Q: What does HSE06 band edges on the r2SCAN+rVV10 line-up give for a shorted capacitor of polar (Pca21) Hf0.5Zr0.5O2 (001) between Mo(110) electrodes (8 cation planes thick, ordered alloy, bcc Mo strained to fit the film, abrupt single-domain model, polarization counted from cubic fluorite, with 1/6 O removed for each outermost cation at its top interface, polarized away from the top interface) (remark: this method missed its lab check)?
A: The electron barrier (interface that the polarization points away from) is 2.11 eV, the electron barrier (interface that the polarization points toward) is 1.85 eV, the hole barrier (interface that the polarization points away from) is 3.66 eV and the hole barrier (interface that the polarization points toward) is 3.92 eV.

Task: estimate the PBEsol with a finer k-mesh on r2SCAN+rVV10 geometries result for (001)-oriented polar orthorhombic Hf₀.₅Zr₀.₅O₂ (space group Pca2_1) between short-circuited (110)-oriented tungsten electrodes (8 cation planes thick, ordered alloy, bcc W strained to fit the film, abrupt single-domain model, polarization counted from cubic fluorite, with 1/2 O removed and 1/2 F added for each outermost cation at its top interface, polarized away from the top interface) (remark: the same calculation in HSE06 missed its lab check).
Answer: electron barrier (interface that the polarization points away from) 1.17 eV, electron barrier (interface that the polarization points toward) 1.62 eV, hole barrier (interface that the polarization points away from) 2.88 eV and hole barrier (interface that the polarization points toward) 2.43 eV